Calculated properties

PBEsol gives neutral La on the Ca site (site 1 of 2) in Ca3LaSn12 (No. 123) (vs. pure elements, 32 atoms/cell) a formation enthalpy of -0.69 eV.
PBEsol gives Sc incorporated on the Ca sublattice in CaAl4 (No. 139) (1 of 9 replaced) an energy of substitution of 0.79 eV.
MACE-MPA-0 (machine-learned potential) predicts that the Sc6Ru5Co (001) surface (No. 71) (20.0 Å thick film) has a surface formation energy of 1.83 J/m².
r²SCAN+SOC predicts that the Ag4Cu3 (100) surface (No. 107) (4.2 Å thick film) (remark: doubtful: it includes the strain energy of another functional's geometry) has a surface formation energy of 1.26 J/m².
HSE06 gives Ta incorporated on the Ti sublattice in A15 Ti3Ir (No. 223) (1 of 24 replaced) (remark: doubtful: the cells may differ in a second way, such as a distortion that only some of them made, so their differences needn't come from the stated change) a N(E) within ~0.4 eV of EF of 0.777 states/eV per atom.
TPSS gives substitutional Pb in aluminum (No. 139) (1 of 36 replaced) (remark: doubtful: it includes the strain energy of another functional's geometry) an energy of substitution of 1.60 eV.
SevenNet-0 (machine-learned potential) gives a neutral Hg vacancy in CdHg2S3 (I-4m2) (30-atom cell, from the pure elements) a formation enthalpy of 1.94 eV.
optB88-vdW predicts that Au substituting for Ni in RuNiCu8Al2 (P3m1) (1 in 4) has a N(E) within ~0.4 eV of EF of 0.524 states/eV per atom.
HSE06 gives Zr2ZnIn (P4/mmm) a N(E) within ~0.2 eV of EF of 0.765 states/eV per atom and an average Fermi velocity of 3.189 10⁵ m/s.
PBEsol gives neutral Hf on the Al site (13-fold site) in HfRh2Al5 (No. 139) (simulation box of 40 atoms) a N(E) within ~0.4 eV of EF of 0.388 states/eV per atom.
PBEsol gives Mg incorporated on the Au sublattice in K2AuSb (No. 63) (1 of 8 replaced) (remark: doubtful) an energy of substitution of 0.59 eV.
r2SCAN predicts that InSnSe3 (No. 2) has an a-axis length of 6.244 Å, a unit cell dimension b of 7.022 Å and a c-axis length of 7.648 Å.
HSE06 gives Li2CaGe (No. 225) a calculated maximum gap around the Fermi energy of 0.349 eV and a calculated HOMO-LUMO energy gap ΔEHL of 0.349 eV.
r2SCAN predicts that MoCoP (No. 62) has a N(E) within ~0.4 eV of EF of 0.615 states/eV per atom.
PBEsol predicts that the La2LuScO6 (11-20) surface (No. 156) (5.6 Å thick film) has a surface formation energy of 1.13 J/m².
r2SCAN gives ScFe6Ge4 (No. 166) (remark: not the ground state) a volume per atom of 13.7 Å³/atom.
r2SCAN gives Al incorporated on the Mg sublattice in MgVO3 (No. 63) (1 of 6 replaced) a net spin magnetisation per cell of 7 μB and a highest spin magnetic moment among all atomic sites of 1.423 μB.
r2SCAN gives Al incorporated on the Si sublattice (site 1 of 2) in Ca3Ni4Si4N3 (No. 139) (25% Al doping) a N(E) within ~0.4 eV of EF of 0.258 states/eV per atom.
PBEsol gives Ir4SbAs3S4 (No. 146) a ΔHf of -0.61 eV/atom.
PET-OMAD-S (machine-learned potential) predicts that neutral Rh on the Ir site (site 2 of 2) in MoIr6Rh (No. 187) (vs. pure elements, 24 atoms/cell) has a formation enthalpy of -0.01 eV.
HSE06 predicts that the Sr2Rh3Sb4 (110) surface (No. 69) (10.3 Å thick film) has a calculated band gap of 0.00 eV.
r²SCAN+SOC gives the YAlSi (10-10) surface (No. 189) (18.1 Å thick film) a work function of 3.07 eV.
PBEsol predicts that the delta-Pd2Al3 (10-10) surface (No. 164) (18.2 Å thick film) has a N(E) within ~0.2 eV of EF of 0.292 states/eV per atom.
r²SCAN+D3(BJ)-ATM gives KTlSe2 (I4/mcm) a calculated minimum direct energy gap of 1.569 eV.
HSEsol gives Ni5PdSi3 (No. 38) a N(E) within ~0.4 eV of EF of 0.178 states/eV per atom.
PET-OMat-S+D3(BJ) (machine-learned potential) gives MgGeSb2 (No. 122) a volume per atom of 31.1 Å³/atom.
r2SCAN gives Mo incorporated on the vanadium sublattice in ordered TiVGe0.5Si0.5 (No. 99) (1 of 8 replaced) a N(E) within ~0.4 eV of EF of 0.535 states/eV per atom.
r²SCAN+rVV10 predicts that Ge incorporated on the Zn sublattice in ilmenite-type zinc metasilicate (1 of 8 replaced) has an energy of substitution of 2.94 eV.
PBEsol predicts that the Sc3ZnN (110) surface (No. 63) (12.5 Å thick film) has a work function of 2.96 eV.
BLYP+D3(BJ) gives Pb2AlBiO6 (No. 225) a ΔHf of -1.57 eV/atom.
PBEsol predicts that MoInO4 (No. 65) has a lowest optical phonon frequency at Γ (imaginary shown as negative) of -29.17 1/cm.
HSE06 gives Mg substituting for Al in Ti2AlN (P63/mmc) (1 in 8) a N(E) within ~0.4 eV of EF of 0.338 states/eV per atom.